Calculations on GaFe4 (space group I4/m) with DFT-r2SCAN yield an orbital-resolved DOS at E_F for Fe 3d (eV⁻¹ per Fe atom) of 0.61, an orbital-resolved DOS at E_F for Ga 4s (eV⁻¹ per Ga atom) of 0.058 and an orbital-resolved DOS at E_F for Ga 4p (eV⁻¹ per Ga atom) of 0.26.

Calculations on Ru5Ir (space group Cm) with DFT-r2SCAN yield an orbital-resolved DOS at E_F for Ru 4d (eV⁻¹ per Ru atom) of 0.74 and an orbital-resolved DOS at E_F for Ir 5d (eV⁻¹ per Ir atom) of 0.58.

Calculations on Mg2Rh6C (space group Fm-3m) with DFT-r2SCAN yield an orbital-resolved DOS at E_F for Rh 4d (eV⁻¹ per Rh atom) of 0.71 and an orbital-resolved DOS at E_F for C 2p (eV⁻¹ per C atom) of 0.27.

Calculations on K3Na2CuF9 (space group P21/m) with DFT-r2SCAN yield an orbital-resolved DOS at E_F for Cu 3d (eV⁻¹ per Cu atom) of 0.31 and an orbital-resolved DOS at E_F for F 2p (eV⁻¹ per F atom) of 0.68.